Within PBE0@PBE, Ba₂NCl (space group R3̄m) is found to have a theoretical direct gap Eg,dir of 2.697 eV.
sodium bismuth titanate (NaBiTi₂O₆) (space group Imm2) was studied in vdW-DF3-opt1, where its average volume per atom equals 11.4 A^3/atom.
BiGaO₃ (space group R3c) was studied in HSE06, where its theoretical direct gap Eg,dir equals 4.465 eV.
Within r2SCAN, CsHSe (space group P2₁/m) is found to have a theoretical direct gap Eg,dir of 3.195 eV.
Ba2TiPtO6 (space group Fm-3m) was studied in r2SCAN, where its shear modulus (VRH average) equals 97.72 GPa, its VRH-averaged elastic modulus E equals 248.1 GPa, its elastic constant C11 equals 307.7 GPa, its elastic constant C12 equals 115.2 GPa and its elastic constant C44 equals 98.70 GPa.
Within HSE06, Cd₆SeTe₅ (space group Pmm2) is found to have a theoretical bandgap of 1.36 eV.
Within LDA, BaHOBr (space group P6₃mc) (same cell size and shape as SrHOBr) is found to have a theoretical bandgap of 4.42 eV.
FeIr₂Rh₂ (space group Cm) was studied in r²SCAN+SOC (remark: not the ground state), where its magnetic moment per atom equals 0.76 Bohr magnetons per atom.
Within r2SCAN, ilmenite-type lithium niobate (biaxially strained by +1% in the (112̄0) plane) is found to have a minimum optical phonon frequency ω_min at the Γ point (imaginary modes negative) of 169.8 cm⁻¹.
tetragonal scheelite bismuth vanadate was studied in LDA, where its theoretical direct gap Eg,dir equals 2.139 eV.
Within PET-OMat-S (machine-learned potential), Ag₂ZnSiTe₄ (space group I4̄) is found to have a shear modulus (VRH average) of 15.83 GPa, a VRH-averaged elastic modulus E of 42.10 GPa, an elastic constant C11 of 56.60 GPa, an elastic constant C12 of 35.14 GPa, an elastic constant C13 of 34.60 GPa and an elastic constant C33 of 50.28 GPa.
Within SOGGA11-X, LaO₂ (space group Immm) is found to have a theoretical direct gap Eg,dir of 6.713 eV.
Hg₄Zn₃Se₂Te₅ (space group R3m) (biaxially strained by +1.6% in the (112̄0) plane) was studied in Stillinger-Weber (force field), where its minimum optical phonon frequency ω_min at the Γ point (imaginary modes negative) equals 19.25 cm⁻¹.
Within PBEsol, CsLiTeCl₆ (space group P312) (at 2 GPa) (remark: without LO-TO splitting) is found to have a highest phonon wavenumber at q = 0 (without LO–TO splitting) of 340 cm⁻¹.
Within PET-OMAD-S (machine-learned potential), CaBePH (space group P3m1) is found to have a formation energy of -0.81 eV per atom.
ScRuRh₂B (space group P4/mmm) was studied in r2SCAN, where its formation energy equals -0.66 eV per atom.
KPt2As2 (space group I4/mmm) (on the lattice of KCo2As2) was studied in PET-OMat-S (machine-learned potential), where its minimum optical phonon frequency ω_min at the Γ point (imaginary modes negative) equals 27.75 cm⁻¹.
ZrGa₂Si (space group P4/mmm) was studied in PBEsol, where its ρ0λ within the basal plane equals 8.454 10⁻¹⁶ Ω m², its product of resistivity and electron mean free path along the c direction equals 11.08 10⁻¹⁶ Ω m², its VRH Poisson's ratio equals 0.346, its longitudinal sound velocity vl (polycrystalline) equals 4.926 km/s, its vt (polycrystal) equals 2.390 km/s and its Debye temperature from elastic constants equals 314.4 K.
TiRu3 (space group P63/mmc) was studied in PBEsol, where its incompressibility equals 274 GPa.
Within rMS-RPBEl, AgSn₂Te₃ (space group Immm) (+2% [010] uniaxial strain) is found to have an average DOS within approximately ±0.2 eV of the Fermi level of 0.385 states/eV per atom, an E(ε) − E(0) of 2.605 meV per atom and a uniaxial stress (+ tensile, − compressive) of 1.619 GPa.
Within r2SCAN, Li2AcBS4 (space group I-42m) is found to have a static k value of 10.8.
Within HSE06, Ba2Ga (space group I4/mmm) is found to have an incompressibility of 15 GPa.
Hg₃ZnS₃Te (space group R3m) was studied in PBEsol, where its elastic constant C44 equals 15.88 GPa, its VRH Poisson's ratio equals 0.360, its longitudinal sound velocity vl (polycrystalline) equals 3.322 km/s, its vt (polycrystal) equals 1.552 km/s and its Debye temperature from elastic constants equals 176.2 K.
Within MACE-MPA-0 (machine-learned potential), Eu₂HfZrP₄ (space group P2/m) (remark: not the ground state) is found to have an average volume per atom of 21.7 A^3/atom.